Computed values

[r²SCAN+rVV10 shifted to the HSE06 gap] C₁₉H₁₃IN₂O₂ in #4: direct-transition absorption onset at α = 1 × 10⁴ cm⁻¹ = 3.46 eV, calculated offset of the absorption onset above the band gap = 0.00 eV, direct-transition absorption onset at α = 10 × 10⁴ cm⁻¹ = 3.51 eV, 589 nm absorption coefficient due to k-conserving transitions = 0.00 per μm, η_max of an ideal 0.5 μm thick solar cell (direct transitions only) = 1.0 %
[r²SCAN shifted to the HSE06 gap] Lu₂O₂(O₂) in #12: direct-transition absorption onset at α = 1 × 10⁴ cm⁻¹ = 6.01 eV, calculated offset of the absorption onset above the band gap = 0.08 eV, direct-transition absorption onset at α = 10 × 10⁴ cm⁻¹ = 6.49 eV, 589 nm absorption coefficient due to k-conserving transitions = 0.00 per μm, η_max of an ideal 0.5 μm thick solar cell (direct transitions only) = 0.0 %
[r²SCAN+rVV10 shifted to the HSE06 gap] C₁₈H₁₅N₃O₄ in #2: direct-transition absorption onset at α = 1 × 10⁴ cm⁻¹ = 3.43 eV, calculated offset of the absorption onset above the band gap = 0.01 eV, direct-transition absorption onset at α = 10 × 10⁴ cm⁻¹ = 3.61 eV, 589 nm absorption coefficient due to k-conserving transitions = 0.00 per μm, η_max of an ideal 0.5 μm thick solar cell (direct transitions only) = 1.5 %
[r²SCAN+rVV10 shifted to the HSE06 gap] MgGeS₃ in #14: direct-transition absorption onset at α = 1 × 10⁴ cm⁻¹ = 3.75 eV, calculated offset of the absorption onset above the band gap = 0.19 eV, direct-transition absorption onset at α = 10 × 10⁴ cm⁻¹ = 4.19 eV, 589 nm absorption coefficient due to k-conserving transitions = 0.00 per μm, η_max of an ideal 0.5 μm thick solar cell (direct transitions only) = 0.4 %
[r²SCAN+rVV10 shifted to the HSE06 gap] CS₂ in #64: direct-transition absorption onset at α = 1 × 10⁴ cm⁻¹ = 3.92 eV, calculated offset of the absorption onset above the band gap = 0.07 eV, direct-transition absorption onset at α = 10 × 10⁴ cm⁻¹ = 4.05 eV, 589 nm absorption coefficient due to k-conserving transitions = 0.00 per μm, η_max of an ideal 0.5 μm thick solar cell (direct transitions only) = 0.1 %
[r²SCAN shifted to the HSE06 gap] α-GdB₃O₆: direct-transition absorption onset at α = 1 × 10⁴ cm⁻¹ = 7.58 eV, calculated offset of the absorption onset above the band gap = 0.31 eV, direct-transition absorption onset at α = 10 × 10⁴ cm⁻¹ = 9.63 eV, 589 nm absorption coefficient due to k-conserving transitions = 0.00 per μm, η_max of an ideal 0.5 μm thick solar cell (direct transitions only) = 0.0 %
[r²SCAN shifted to the HSE06 gap] CsPuO2(CO3) in P63/mmc: direct-transition absorption onset at α = 1 × 10⁴ cm⁻¹ = 5.58 eV, calculated offset of the absorption onset above the band gap = 1.05 eV, direct-transition absorption onset at α = 10 × 10⁴ cm⁻¹ = 7.07 eV, 589 nm absorption coefficient due to k-conserving transitions = 0.00 per μm, η_max of an ideal 0.5 μm thick solar cell (direct transitions only) = 0.0 %
[r²SCAN shifted to the HSE06 gap] LiGeBO₄ in #82: direct-transition absorption onset at α = 1 × 10⁴ cm⁻¹ = 7.09 eV, calculated offset of the absorption onset above the band gap = 0.30 eV, direct-transition absorption onset at α = 10 × 10⁴ cm⁻¹ = 7.54 eV, 589 nm absorption coefficient due to k-conserving transitions = 0.00 per μm, η_max of an ideal 0.5 μm thick solar cell (direct transitions only) = 0.0 %
[r²SCAN shifted to the HSE06 gap] BaSr₂(BO₃)₂ in #12: direct-transition absorption onset at α = 1 × 10⁴ cm⁻¹ = 5.93 eV, calculated offset of the absorption onset above the band gap = 1.24 eV, direct-transition absorption onset at α = 10 × 10⁴ cm⁻¹ = 6.94 eV, 589 nm absorption coefficient due to k-conserving transitions = 0.00 per μm, η_max of an ideal 0.5 μm thick solar cell (direct transitions only) = 0.0 %
[r²SCAN+rVV10 shifted to the HSE06 gap] Cs₂SiSeS₂ in #12: direct-transition absorption onset at α = 1 × 10⁴ cm⁻¹ = 4.08 eV, calculated offset of the absorption onset above the band gap = 0.36 eV, direct-transition absorption onset at α = 10 × 10⁴ cm⁻¹ = 4.44 eV, 589 nm absorption coefficient due to k-conserving transitions = 0.00 per μm, η_max of an ideal 0.5 μm thick solar cell (direct transitions only) = 0.0 %
[r²SCAN shifted to the HSE06 gap] Cs₂RbPdF₆ in #139: direct-transition absorption onset at α = 1 × 10⁴ cm⁻¹ = 3.45 eV, calculated offset of the absorption onset above the band gap = 0.52 eV, direct-transition absorption onset at α = 10 × 10⁴ cm⁻¹ = 3.49 eV, 589 nm absorption coefficient due to k-conserving transitions = 0.00 per μm, η_max of an ideal 0.5 μm thick solar cell (direct transitions only) = 0.7 %
[r²SCAN+U shifted to the HSE06 gap] MnBPO₄(OH)₂ in #152: direct-transition absorption onset at α = 1 × 10⁴ cm⁻¹ = 6.55 eV, calculated offset of the absorption onset above the band gap = 0.69 eV, direct-transition absorption onset at α = 10 × 10⁴ cm⁻¹ = 8.24 eV, 589 nm absorption coefficient due to k-conserving transitions = 0.00 per μm, η_max of an ideal 0.5 μm thick solar cell (direct transitions only) = 0.0 %